First-principles data

The reaction Si3H8 → SiH(SiH3)2* + H* on Si(100)-p(2×2) (bare surface, buckled dimers) (slab cell with a surface area of 1.18 nm²) was studied in r²SCAN+rVV10 (remark: an unconfirmed saddle; the saddle may be that of another motion), where its Si-Si separation at the saddle point (bond formed in the reaction) equals 3.46 Å, its H–Si separation at the saddle point for the bond that forms equals 1.75 Å, its d$_{TS}$(Si–H) of the bond cleaved in the reaction equals 1.58 Å and its TS imaginary frequency (lower bound) equals 36 cm⁻¹.